Simulation summary

PW6B95-D3(BJ)//ωB97X-D3(BJ) gives the abstraction Nb(CH$_3$)$_3$Cl$_2$(g) + O(g) → Nb(CH$_2$)(CH$_3$)$_2$Cl$_2$(g) + OH(g) (remark: the same calculation in ωB97M-V missed its lab check on activation energies) a transition-state enthalpy relative to the separated reactants at 298 K for the triplet pathway of 4.7 kJ/mol.
ωB97M-V//ωB97X-D3(BJ) gives the gas-phase protolysis BBr3 + CH3CH(CH3)OH → BBr2OCH(CH3)2 + HBr (remark: this method missed its lab check on activation energies) a singlet TS enthalpy relative to isolated reactants (T = 298 K) of -1.8 kJ/mol.
r2SCAN-D4//ωB97X-D3(BJ) (ωB97X-V for some structures) gives the ligand redistribution WH$_2$(O)F$_2$(g) + SiH$_4$(g) → WH$_3$(O)F(g) + SiH$_3$F(g) (remark: not checked against measurements) a singlet TS enthalpy relative to isolated reactants (T = 298 K) of 35.6 kJ/mol.
PW6B95-D3(BJ)//ωB97X-D3(BJ) predicts that the gas-phase ligand exchange GeH3Cl + AlH3 → GeH4 + AlH2Cl (remark: not checked against measurements) has a singlet TS enthalpy relative to isolated reactants (T = 298 K) of -12.7 kJ/mol.